crystal & space group & functional & remark & enthalpy of formation [eV atom⁻¹] \\
\hline
CsLiClI & R3m & PET-OMAD-S (machine-learned potential) & - & -1.6 \\
Co$_2$Pt$_2$GeSi$_3$ & Pm & r2SCAN & doubtful: it includes the strain energy of another functional's geometry & -0.5 \\